First-principles data

We ran binary-encounter-Bethe (BEB) theory on Hartree-Fock orbitals with an ωB97M-V threshold on gaseous SnCl4(NMe3) (name: tetrachloro(trimethylamine)tin) (remark: not checked against measurements) and found that its total ionisation cross section σ_ion for 12 eV electrons is 0.387 Å², its total ionisation cross section σ_ion for 15 eV electrons is 2.71 Å², its total ionisation cross section σ_ion for 20 eV electrons is 8.47 Å², its total ionisation cross section σ_ion for 30 eV electrons is 16.8 Å², its total ionisation cross section σ_ion for 50 eV electrons is 23.8 Å² and its total ionisation cross section σ_ion for 70 eV electrons is 25.2 Å².